Simulation summary

RPBE//rev-vdW-DF2 gives the Ru(CO)5 adsorbate on the Al/Ru-terminated RuAl(110) facet (remark: the same calculation in rev-vdW-DF2 missed its lab check on binding energies; a pose with a barely broken bond is lower; some starts fell apart, so it may be short-lived) a harmonic ΔG_ads at 200 °C, 10 Pa of -0.69 eV, a harmonic ΔG_ads at 300 °C, 10 Pa of -0.38 eV and a harmonic ΔG_ads at 400 °C, 10 Pa of -0.07 eV.
rev-vdW-DF2 gives Al(CH3)ClI on the (101) face of Al/Cu-terminated θ-CuAl2 (remark: this method missed its lab check on binding energies) a harmonic ΔG_ads at 200 °C, 10 Pa of -0.23 eV, a harmonic ΔG_ads at 300 °C, 10 Pa of 0.04 eV and a harmonic ΔG_ads at 400 °C, 10 Pa of 0.30 eV.
RPBE//rev-vdW-DF2 gives AlCl3 at Al-terminated ZrAl3(110) (D0₂₃ phase) (remark: the same calculation in rev-vdW-DF2 missed its lab check on binding energies) a harmonic ΔG_ads at 200 °C, 10 Pa of -0.13 eV, a harmonic ΔG_ads at 300 °C, 10 Pa of 0.12 eV and a harmonic ΔG_ads at 400 °C, 10 Pa of 0.37 eV.
optB88-vdW//rev-vdW-DF2 gives cyclo[C(CH3)(SiCl3)CHCHCHCH]* on ZrSi2(021), Si termination, indexed with c < a < b (remark: the same calculation in rev-vdW-DF2 missed its lab check on binding energies) a harmonic ΔG_ads at 200 °C, 10 Pa of 0.27 eV, a harmonic ΔG_ads at 300 °C, 10 Pa of 0.57 eV and a harmonic ΔG_ads at 400 °C, 10 Pa of 0.87 eV.
r2SCAN+rVV10//rev-vdW-DF2 gives SiBr3CH3* on Si-terminated HfSi(210) (cell axes b < c < a) (remark: the same calculation in rev-vdW-DF2 missed its lab check on binding energies) a harmonic ΔG_ads at 200 °C, 10 Pa of 0.38 eV, a harmonic ΔG_ads at 300 °C, 10 Pa of 0.63 eV and a harmonic ΔG_ads at 400 °C, 10 Pa of 0.89 eV.
RPBE//rev-vdW-DF2 predicts that CH3NCCH2 adsorbed on Al/Cu-terminated η2-CuAl (001) (b < c < a axis convention) (remark: the same calculation in rev-vdW-DF2 missed its lab check on binding energies) has a harmonic ΔG_ads at 200 °C, 10 Pa of -0.32 eV, a harmonic ΔG_ads at 300 °C, 10 Pa of -0.02 eV and a harmonic ΔG_ads at 400 °C, 10 Pa of 0.28 eV.
RPBE//rev-vdW-DF2 predicts that iPr-dad adsorbed on Ni/Si-terminated NiSi(010) (axes b < a < c) (iPr-dad: 1,4-diisopropyl-1,4-diazabutadiene) (remark: the same calculation in rev-vdW-DF2 missed its lab check on binding energies; may include a sideways shift of the top layer, which this method favours) has a harmonic ΔG_ads at 200 °C, 10 Pa of 0.32 eV, a harmonic ΔG_ads at 300 °C, 10 Pa of 0.64 eV and a harmonic ΔG_ads at 400 °C, 10 Pa of 0.95 eV.
rev-vdW-DF2 gives AlHF2_ads on platinum (111) (remark: this method missed its lab check on binding energies) a harmonic ΔG_ads at 200 °C, 10 Pa of 0.25 eV, a harmonic ΔG_ads at 300 °C, 10 Pa of 0.48 eV and a harmonic ΔG_ads at 400 °C, 10 Pa of 0.71 eV.
rev-vdW-DF2 predicts that AlH2(EtCp) adsorbed on Al-terminated NiAl(100) (remark: this method missed its lab check on binding energies; an adsorbate's ring lies on the surface, and has nearly left its metal) has a harmonic ΔG_ads at 200 °C, 10 Pa of -1.93 eV, a harmonic ΔG_ads at 300 °C, 10 Pa of -1.59 eV and a harmonic ΔG_ads at 400 °C, 10 Pa of -1.25 eV.
r2SCAN+rVV10//rev-vdW-DF2 predicts that SiF3N(CH3)2 adsorbed on Co/Si-terminated CoSi2(110) (remark: the same calculation in rev-vdW-DF2 missed its lab check on binding energies) has a harmonic ΔG_ads at 200 °C, 10 Pa of 0.64 eV, a harmonic ΔG_ads at 300 °C, 10 Pa of 0.91 eV and a harmonic ΔG_ads at 400 °C, 10 Pa of 1.19 eV.
optB88-vdW//rev-vdW-DF2 predicts that NO_ads on rhodium (100) (remark: the same calculation in rev-vdW-DF2 missed its lab check on binding energies) has a harmonic ΔG_ads at 200 °C, 10 Pa of -1.48 eV, a harmonic ΔG_ads at 300 °C, 10 Pa of -1.23 eV and a harmonic ΔG_ads at 400 °C, 10 Pa of -0.99 eV.
rev-vdW-DF2 gives the CH2CHCCH adsorbate on the Si/Ti-terminated Ti5Si3(0001) facet (remark: this method missed its lab check on binding energies; the program warned about an electronic state) a harmonic ΔG_ads at 200 °C, 10 Pa of -3.22 eV, a harmonic ΔG_ads at 300 °C, 10 Pa of -2.92 eV and a harmonic ΔG_ads at 400 °C, 10 Pa of -2.62 eV.
r2SCAN+rVV10//rev-vdW-DF2 gives surface-bound PF3 on silicon-terminated Mo5Si3(110) (remark: the same calculation in rev-vdW-DF2 missed its lab check on binding energies) a harmonic ΔG_ads at 200 °C, 10 Pa of -0.23 eV, a harmonic ΔG_ads at 300 °C, 10 Pa of 0.02 eV and a harmonic ΔG_ads at 400 °C, 10 Pa of 0.27 eV.
optB88-vdW//rev-vdW-DF2 predicts that surface-bound CH2CHCHCH2 on aluminum-terminated Ni2Al3(10-11) (remark: the same calculation in rev-vdW-DF2 missed its lab check on binding energies) has a harmonic ΔG_ads at 200 °C, 10 Pa of -1.23 eV, a harmonic ΔG_ads at 300 °C, 10 Pa of -0.95 eV and a harmonic ΔG_ads at 400 °C, 10 Pa of -0.67 eV.